When neutral oxygen at an interstitial site in Rh7 Ru1 (space group Fm-3m) (32-atom cell, Rh-rich) is calculated with DFT (PBEsol), the formation energy is 1.13 eV.

We ran DFT (PBEsol) on a neutral N vacancy (next to 2 Hf, 1 Ti and 3 Zr) in HfZr4TiN6 (space group Pm) (24-atom cell, from the pure elements) and found that its formation energy is 3.33 eV.

When a neutral Hf vacancy in Hf2CSn (space group R-3m) (28-atom cell, from the pure elements) is calculated with DFT (PBEsol), the formation energy is 3.42 eV.

When a neutral oxygen vacancy defect in Cs1 Ge1 I1 O6 (space group P312) (27-atom cell, from the pure elements) is calculated with SCAN+rVV10 (remark: doubtful: it includes the strain energy of another functional's geometry), the formation energy is 1.76 eV.